Simulation summary

compound & symmetry & functional & result \\
\hline
monoclinic Cs₂TiCl₂F₄ & #12 & r2SCAN+rVV10 & electron effective mass m_e* at 2° from a 20 mₑ; effective electron mass in the b direction 31 mₑ \\
tetragonal In₂TeSe₄ & #87 & r2SCAN+rVV10 & pressure coefficient of the band gap dE_g/dP -2.2 meV/GPa; calculated band gap volume deformation potential 0.05 eV; bulk modulus of elasticity 24.3 GPa \\
SrCaZn & P4/nmm & DFT-r2SCAN & mean net atomic charge of Sr from Bader analysis 0.97 e; mean net atomic charge of Ca from Bader analysis 1.14 e; mean net atomic charge of Zn from Bader analysis -2.11 e \\
monoclinic NbCrSi₄ & #12 & DFT-r2SCAN & E_form -0.29 eV atom⁻¹ \\
orthorhombic Zr₃AuS & #63 & DFT-r2SCAN & volume 20.2 Å3/atom \\
orthorhombic MnPd₈Zn₂ & #71 & DFT-r2SCAN & volume 15.0 Å3/atom \\
Rb2MgGeTe4 & I-42m & r2SCAN+rVV10 shifted to the HSE06 gap & RI (long-wavelength limit) 2.48; high-frequency dielectric constant 6.14; refractive index at a wavelength of 589 nm 2.83; long-wavelength refractive-index anisotropy 0.203; optical birefringence at 589 nm 0.278; direct absorption onset at α = 1 μm⁻¹ 2.25 eV \\
La4MgZn2 & R-3m & DFT-r2SCAN & N(E_F) 1.02 per eV per atom \\
tetragonal FeRh₅Pt₂ & #139 & DFT-r2SCAN & number of electrons in occupied 3d states per Fe atom 6.4; occupied Fe 3d band center relative to the Fermi level -3.57 eV; number of electrons in occupied 4d states per Rh atom 8.2; occupied Rh 4d band center relative to the Fermi level -2.81 eV; number of electrons in occupied 5d states per Pt atom 8.9; occupied Pt 5d band center relative to the Fermi level -3.72 eV \\
monoclinic Y₄Nb₂Sn₃C₃ & #15 & DFT-r2SCAN & worst-axis ρ_0λ 64.6 ×10⁻¹⁶ Ω m² \\
triclinic C₇H₇Cl₅Ru & #2 & DFT-r2SCAN & r2SCAN gap without SOC 2.36 eV \\
tetragonal YRh₂PdB & #123 & DFT-r2SCAN & plasma frequency ω_p 1.90 eV; root-mean-square Fermi velocity 6.48 ×10⁵ m/s; ρλ 93.1 ×10⁻¹⁶ Ω m²; minimum plasma frequency 1.57 eV; maximum plasma frequency 2.05 eV; product of bulk resistivity and mean free path (ρ_0λ) along the optimal axis 81.0 ×10⁻¹⁶ Ω m² \\
D019 ZrNi3 & P63/mmc & DFT-r2SCAN & reflectivity (450 nm) 62 %; reflectivity (550 nm) 60 %; reflectivity (633 nm) 61 %; reflectivity (650 nm) 61 % \\
tetragonal Ba₂Zn₄GeSi₃ & #115 & DFT-r2SCAN & N(E_F) 0.26 per eV per atom \\
SrNi3Zn2 & P6/mmm & DFT-r2SCAN & number of electrons in occupied 3d states per Ni atom 9.1; occupied Ni 3d band center relative to the Fermi level -1.50 eV; number of electrons in occupied 3d states per Zn atom 10; occupied Zn 3d band center relative to the Fermi level -7.34 eV \\
orthorhombic Mg₂InSn₃ & #65 & DFT-r2SCAN & volume-normalized absorption cross section of a small nanosphere in water (400–700 nm) 7.1 μm²/μm³; volume-normalized absorption cross section of a small nanosphere in water (700–1350 nm) 1.9 μm²/μm³ \\
rhombohedral Mg₃ZrCu₄ & #166 & DFT-r2SCAN & reflectivity (450 nm) 59 %; reflectivity (550 nm) 60 %; reflectivity (633 nm) 60 %; reflectivity (650 nm) 61 % \\
Rb2Ce2Fe4O9 & Cmmm & r2SCAN+U & calculated density 5.60 g/cm3 \\
monoclinic AgCoTeO₆ & #9 & r2SCAN+U & n-type DOS effective mass 3.6 mₑ; N_c at 300 K 1.7e+20 cm⁻³; ΔE to next CB (same spin) 0.68 eV; hole mass 1.9 mₑ; hole density-of-states effective mass 4.4 mₑ; 300 K effective density of valence-band states N_V 2.3e+20 cm⁻³ \\
Fr2BePo2 & Ibam & r2SCAN+rVV10 & mean net atomic charge of Fr from Bader analysis 0.73 e; mean net atomic charge of Be from Bader analysis 1.43 e; mean net atomic charge of Po from Bader analysis -1.45 e \\
Ca3Cu3Ag & C2/m & DFT-r2SCAN & plasma frequency ω_p 3.87 eV; root-mean-square Fermi velocity 5.16 ×10⁵ m/s; ρλ 18.6 ×10⁻¹⁶ Ω m²; minimum plasma frequency 3.33 eV; maximum plasma frequency 4.42 eV; product of bulk resistivity and mean free path (ρ_0λ) along the optimal axis 15.9 ×10⁻¹⁶ Ω m² \\
orthorhombic BaCuSb₂Te₄ & #63 & r2SCAN+rVV10 & electronic density of states N(E_F) with SO coupling 0.17 per eV per atom \\
monoclinic LaY₂Co₂ & #15 & DFT-r2SCAN & plasma frequency ω_p 2.32 eV; root-mean-square Fermi velocity 2.34 ×10⁵ m/s; ρλ 23.5 ×10⁻¹⁶ Ω m²; minimum plasma frequency 1.72 eV; maximum plasma frequency 2.95 eV; product of bulk resistivity and mean free path (ρ_0λ) along the optimal axis 15.7 ×10⁻¹⁶ Ω m² \\
hexagonal Sc₁₀Ge₃Bi₃ & #189 & DFT-r2SCAN & E_form -0.77 eV atom⁻¹ \\
triclinic NaCu₂ThCl₈ & #2 & DFT-HSE06 & calculated band gap 1.05 eV \\
CsZnAlAs2 & Cmme & DFT-HSE06 & calculated direct gap E_g^dir 1.59 eV; calculated band gap with SOC 1.48 eV \\
tetragonal CoPdAl₂ & #123 & DFT-r2SCAN & unsigned quadrupole coupling constant (QCC) of Pd 29.6 MHz; highest-frequency Pd NQR line 8.89 MHz; main component V_zz of the EFG tensor at Al 0.18 ×10²¹ V/m²; asymmetry parameter of the electric field gradient at Al 0.00; unsigned quadrupole coupling constant (QCC) of Al 0.647 MHz; highest-frequency Al NQR line 0.194 MHz \\
monoclinic SrGaSbO₅ & #15 & DFT-r2SCAN & E_form -2.27 eV atom⁻¹ \\
monoclinic Ba₂Sr₂PdAu₂ & #12 & DFT-r2SCAN & elastic tensor component C46 -2.7 GPa \\
monoclinic Ca₂ScPaN₄ & #10 & r2SCAN shifted to the HSE06 gap & n(589 nm, E ⊥ ab) 2.64; b-axis refractive index at 589 nm 2.83; index of refraction along a at a wavelength of 589 nm 2.86 \\
monoclinic Mg₈Zn₂Ga & #12 & DFT-r2SCAN & hyperbolic spectral bandwidth Δ(ħω) 0.00 eV; mean ε2 over 800–2500 nm (interband only, no Drude term) 62 \\
tetragonal AgZn₂AlS₄ & #121 & r2SCAN + spin-orbit coupling & r²SCAN energy gap with spin-orbit interaction 2.42 eV \\